[r2SCAN+U+rVV10] I4 Sn1 V1 (C2/m): exfoliation energy = 12.0 meV/Å², E_exf per atom = 64 meV per atom, E_exf (lower-energy stacking) = 12.4 meV/Å²
[r2SCAN+rVV10] S1 Se1 Ti1 (P3m1): exfoliation energy = 21.2 meV/Å², E_exf per atom = 74 meV per atom, N(EF) of the monolayer = 0.13 per eV per atom, energy overlap between the valence and conduction bands of a single layer = 0.06 eV, ΔV_vac across the monolayer = 0.02 eV